Computed values

Formula & Symmetry & Case & Theory & Remark & Result \\
\hline
gas-phase reaction SnCl3(NEt2) → SnCl2(NEt2) + Cl & - & - & ωB97M(2)//PBE0-D3(BJ) & - & ΔH$_{diss}$(298 K) of the bond 335.2 kJ/mol \\
adsorbate-free wurtzite ZnO(10$\bar{1}$0) & - & ligand transfer O* + SF4 → O-SF3* + F*, which hands F to a top Zn atom (originally bonded to 3 O), 1.34 nm² supercell & rev-vdW-DF2//r²SCAN+rVV10 & not checked against measurements & adsorption energy of the reactant in the initial state, negative when bound -1.27 eV; product energy with respect to the separated reactants -1.21 eV \\
monoclinic hafnium dioxide & P2$_1$/c & substitutional S impurity at the O site ($\mathrm{S_{O}}$), charge +3, spin 1/2, on the O site with 3 Hf at a mean 2.08 Å, about C1 symmetry, nucleus: S with 2 O at 1.70 to 1.98 Å and 3 Hf at 2.49 to 2.84 Å, part of the defect and with the most spin & DD-PBE0 on HSE06 geometries & this charge is never the stable one; the sign means little, as η is near 1 & ³³S nuclear quadrupole coupling constant -50.9 MHz \\
an O vacancy in amorphous InGaZnO4 & - & 168-atom sample no. 6, Fermi level at the conduction band minimum, against ½O2 & HISS & a learned potential made the glass; not checked against measurements & min. E$_f$ over sites (charge state +2) 3.22 eV; min. E$_f$ over sites (charge state 0) 3.13 eV \\
partially F-substituted Si(111):H (one H per top Si atom, 7.8 H nm⁻² exchanged for F) & - & removal of one surface atom as SiF4(g), 1.15 nm² supercell & rev-vdW-DF2//r²SCAN+rVV10 & not checked against measurements; an upper bound & removal energy at the easiest site found, with any ligands taken from the surface 4.44 eV \\
gas-phase reaction GeCl2(NH2)2 → GeCl2(NH2) + NH2 & - & - & PBE0-D3(BJ) & - & Ge-N bond length to the leaving ligand in the reactant 1.800 angstrom; total Wiberg-Mayer bond index to the leaving ligand 0.92; k$_{rel}$ (relaxed force constant) of the bond undergoing dissociation 358 N/m; Q$_{Bader}$(L), L = leaving ligand, reactant geometry -0.48 e; electronic dissociation energy to frozen fragments 377 kJ/mol \\
polar o-HfO$_2$ with 6.25% of the cations replaced by Y and 1.56% of the O sites left vacant as compensation & - & no applied stress, one quasirandom Hf$_{30}$Y$_2$O$_{63}$ supercell, single-domain homogeneous reversal, Pbcm-mediated, O crossing from one side of the cation planes to the other & r²SCAN+rVV10 & not checked against measurements & polarization switching barrier 164.3 meV per formula unit; energy of the switched state relative to the initial state, with the dopant sites unchanged 3.2 meV per formula unit; P$_s$ = ΔP/2 along the c axis 67.5 μC cm⁻² \\
CH$_4$ adsorbed on dehydrated a-SiO$_2$ with strained, exposed Si sites and a free OH density of 1.4 nm⁻² & - & 0.69 intact molecules per nm² & RPBE-D3//r²SCAN+rVV10 & the same calculation in r2SCAN+rVV10 missed its lab check; one small patch, and a learned potential made the glass; the surface is metastable, as it has a lower form & adsorbate binding energy E$_b$ (more negative = stronger binding) -0.26 eV \\
TS(IrH(CO)$_4$ + Si$_2$H$_6$ → Ir(SiH$_3$)(CO)$_4$ + SiH$_4$, gas-phase silylation) & - & singlet reaction channel & ωB97X-D3(BJ) & - & H-Si Mayer bond order (extra bond between the reactants) 0.17; net Hirshfeld charge on the first reactant moiety 0.40 e \\
gaseous NCl2 & - & name: nitrogen dichloride & binary-encounter-Bethe (BEB) theory on Hartree-Fock orbitals with an ωB97M-V threshold & not checked against measurements & total ionisation cross section σ$_{ion}$ for 12 eV electrons 0.102 Å²; total ionisation cross section σ$_{ion}$ for 15 eV electrons 0.780 Å²; total ionisation cross section σ$_{ion}$ for 20 eV electrons 2.40 Å²; total ionisation cross section σ$_{ion}$ for 30 eV electrons 4.86 Å²; total ionisation cross section σ$_{ion}$ for 50 eV electrons 7.00 Å²; total ionisation cross section σ$_{ion}$ for 70 eV electrons 7.51 Å² \\
amorphous multicomponent oxide with In, Ga and Zn cations in a mole ratio of 5:1:6 & - & Zn atom (bonded to 3 O; to 4 O without the defect; 1.88 Å from the defect) at an O vacancy (charge 0; the missing O was bonded to 1 In and 3 Zn; nearest metals In at 1.5 Å, Zn at 1.8 Å, Zn at 1.9 Å, Zn at 2.6 Å and Zn at 3.0 Å) & LAK on r²SCAN geometries & such values missed their lab check; a learned potential made the glass; the sign means little, as η is near 1 & QCC C_Q for Zn-67 -22.3 MHz \\
Ge–O bond-breaking reaction GeF$_3$-OSiH$_3$ + F⁻ in water (SiGe oxide cluster model) & - & plus 3 explicit H2O, etchant conc. 1 M, proceeding associatively on a path other than the lowest found & PBE0-D3(BJ)/SMD//B3LYP-D4 & this method missed its lab check; rough, as a constrained structure stands in for a saddle & overall free-energy barrier ΔG‡ (25 °C, largest climb from the reactants or any earlier minimum) 41.0 kJ/mol \\
surface reaction AlH(CH$_3$)$_2$(ads) + TiBr$_4$(ads) → AlH(CH$_3$)$_2$Br(ads) + TiBr$_3$(ads) on Al-terminated Al$_3$Ti(110) & - & - & harmonic transition-state theory on r²SCAN+rVV10//rev-vdW-DF2 & the same calculation in rev-vdW-DF2 missed its lab check on barriers; may include the slab's own magnetism; the program warned about an electronic state & log₁₀(k$_1$/s⁻¹), forward step, per site with θ = 1 for each adsorbed reactant, T = 200 °C 9.7; log₁₀(k$_1$/s⁻¹), forward step, per site with θ = 1 for each adsorbed reactant, T = 300 °C 10.3; log₁₀(k$_1$/s⁻¹), forward step, per site with θ = 1 for each adsorbed reactant, T = 400 °C 10.7; log10 of the backward rate constant in site⁻¹ s⁻¹ at 300 °C and unit coverages 10.5 \\
4H-polytype SiC(000$\bar{1}$) otherwise covered by H & - & reaction SiCl4(g) → SiCl3* + Cl* (dissociative adsorption) at two neighbouring top atoms (bare C and bare C), 0.98 nm² supercell & rev-vdW-DF2//r²SCAN+rVV10 & r2SCAN+rVV10 missed its lab check on barriers; a spin crossing wasn't calculated & E$_a$ (relative to the adsorbed state) 0.73 eV; energy of the transition state above the separated reactants 0.35 eV; barrier for the reverse reaction 3.08 eV; overall barrier height, largest energy difference between any state and a later, higher one 0.73 eV \\
tetragonal (P42/nmc) HfO2 with Al on 6.25% of the cation sites and compensating vacancies on 1.56% of the O sites & - & clamped to the polar phase's (111) plane at -3% biaxial strain, in its own lowest orientation, one quasi-random Hf30Al2O63 cell & r²SCAN & the same calculation in r2SCAN+rVV10 missed its lab check; the tetragonal cell is distorted, and is tetragonal only on average & mean strain-clamped static permittivity, electronic plus ionic 20.4; out-of-plane static permittivity at fixed strain, fourfold axis about 55° from the film normal 19.1; lowest principal static κ at fixed strain 16.9; intermediate principal component of the static permittivity tensor (clamped) 19.3; maximum principal static dielectric constant, strain-clamped 24.9 \\
clean Si0.75Ge0.25(001)-2×1 & - & band of the bend of SiH bonded to two Cl and Si (the higher in wavenumber of 2 such; one mode per cell) at the reacting site after the step SiH2Cl2(g) → SiHCl2* + H* (at the two atoms of one dimer (bare Si and bare Si)), 2.4 nm² cell & GGA-PBEsol & not checked against measurements; the product may have lower forms; rough, from few k-points & I$_{IR}$ per cell (in-plane, x + y) 52 km/mol \\